Calculated properties

Q: What does Stillinger-Weber (force field) give for trigonal Zn2CdSe3 (P3m1) (remark: without LO-TO splitting)?
A: The maximum zone-center phonon frequency (no LO-TO splitting) is 325 cm⁻¹.

Task: estimate the PBEsol+DMFT result for cubic GaPtRhMn (F-43m).
Answer: largest local d moment surviving at long times in the paramagnet 3.916 μ_B and highest instantaneous on-site magnetic moment of the d electrons 4.020 μ_B

Task: estimate the r2SCAN+rVV10 result for CaMnF6 (R-3) (+1.5% biaxial strain in the (0001) plane) (remark: doubtful: it relaxed to a cell whose proportions differ from the given one's by over 8%).
Answer: magnetic moment per atom 0.4 μB/atom

Q: What does hybrid DFT (HSE06) give for orthorhombic Zn2PdTi (Pmmn)?
A: The mean density of states in a window of roughly ±0.2 eV centred on E_F is 0.282 states/eV per atom.

Task: estimate the PET-OMAD-S+D3(BJ) (machine-learned potential) result for rhombohedral GaInAg2O4 (R-3m) (1:1 superlattice).
Answer: lattice thermal conductivity at 300 K, averaged over x, y and z 13.11 W m-1 K-1, κ_L perpendicular to c at 300 K 13.09 W m-1 K-1, lattice thermal conductivity in the c direction at 300 K 13.16 W m-1 K-1 and average lattice thermal conductivity of the isotopically pure crystal at 300 K 13.21 W m-1 K-1

Task: estimate the DFT (PBEsol) result for orthorhombic PbHfO4 (Cmmm).
Answer: bulk elastic modulus 177 GPa

Q: What does HSE06+D3(BJ) give for 3R-WS2 (R3m) (+2.4% [1-100] uniaxial strain, lateral dimensions fixed)?
A: The calculated bandgap is 1.4 eV.
Experiment gives unstrained WS2 (3R, R3m) an optical gap of 2.07 eV.

Q: What does N12 give for B11 AuTi?
A: The mean density of states in a window of roughly ±0.2 eV centred on E_F is 0.556 states/eV per atom and the ⟨v_F⟩ is 4.010 10⁵ m/s.

Task: estimate the DFT (PBEsol) result for monoclinic ZrNa2K2Se4 (C2/m).
Answer: hole conductivity effective mass (directional harmonic mean) 0.524 m_e, isotropic shear modulus μ (Hill approximation) 9.97 GPa, Hill Young's modulus E_H 25.53 GPa, Poisson's ratio from the Hill-averaged bulk and shear moduli 0.280 and longitudinal sound velocity v_l (polycrystalline) 3.089 km s⁻¹

Q: What does HSE06+D3(BJ) give for trigonal ReTaS3Se (P3m1)?
A: The C33 is 100.9 GPa, the C44 is 21.51 GPa and the Poisson's ratio from the Hill-averaged bulk and shear moduli is 0.328.

Task: estimate the PET-MAD-S 1.6 (machine-learned potential) result for rhombohedral Ba2TlKBr6 (R3) (lattice fixed to that of KTlPb2Br6) (remark: without LO-TO splitting).
Answer: maximum zone-center phonon frequency (no LO-TO splitting) 158 cm⁻¹

Q: What does optB88-vdW give for rock-salt InN (uniaxial strain ∥ [110]: -1.5%)?
A: The calculated bandgap is 0.0 eV.
Experiment gives unstrained InN (P63mc) a band gap of 0.7 eV (approximate).

Task: estimate the DFT (r2SCAN) result for L12-ordered Pt3Cr (remark: doubtful).
Answer: ⟨v_F⟩ 3.106 10⁵ m/s

Task: estimate the LDA+SOC result for trigonal AlInSc2N4 (P3m1).
Answer: average electron effective mass 0.32 m_e

Q: What does LAK give for triclinic HfSnSiGeO7 (P1)?
A: The calculated bandgap is 3.5 eV.

Task: estimate the DFT (PBEsol) result for tetragonal AlZnCuIr (I-4m2).
Answer: atomic volume 13 Å3/atom